At the r2SCAN+rVV10 level, C18H10Cl4N2 in P-1 shows an electron DOS mass mde of 5.3 m₀, an effective density of states in the conduction band at room temperature of 3.1e+20 cm^-3, a splitting between the lowest and second-lowest conduction bands of 0.00 eV, a hole effective mass mh* of 13 m₀, a density of states effective mass of holes of 9.9 m₀ and a Nv at room temperature of 7.8e+20 cm^-3.
At the r²SCAN level, LaFe4Sn6 in I-42m, tetragonal shows a volume per atom of 21.1 Å³/atom.